Simulation summary

Formula & Case & Method & Remark & Result \\
\hline
amorphous InGaZnO_x (In/Ga/Zn molar ratio 5/1/3) & Zn atom (bonded to 4 O; 2.97 Å from the defect) at an O vacancy (charge 0; the missing O was bonded to 3 In and 1 Zn; nearest metals Zn at 1.7 Å, In at 2.0 Å, In at 2.2 Å, In at 2.8 Å and Zn at 3.0 Å) & HSE06 on r²SCAN geometries & such values missed their lab check; a learned potential made the glass; it may ionize in a larger cell & ⁶⁷Zn NQCC (C_Q) -28.6 MHz \\
amorphous InGaZnO_x (In/Ga/Zn molar ratio 1/4/1) & O atom (bonded to 3 Ga and 1 Zn; 2.90 Å from the defect) at interstitial H (charge -1; as a hydroxyl; nearest metals Ga at 2.4 Å, Ga at 2.5 Å, Ga at 2.6 Å, Ga at 3.0 Å and In at 3.1 Å) & LAK on r²SCAN geometries & such values missed their lab check; a learned potential made the glass; metals trap two of the electrons, and in HSE06 such forms are almost never as stable as charge +1 & NQCC C_Q for ¹⁷O 3.61 MHz \\